Computed values

Q: What does DFT-r2SCAN give for vanadium at a substitutional site in germanium-I (energetically preferred configuration in each charge state)?
A: The relaxation volume for q = -1, EF at the VBM is 4.6 Å3, the V_rel (q = -1, EF = CBM) is -2.9 Å3, the gradient of formation energy against tensile biaxial strain, (001) plane, charge -1, p-type limit (EF at VBM) is -27 meV/% and the strain derivative of the defect formation energy under uniaxial tension along [110], charge state -1, Fermi level at the VBM is -13 meV/%.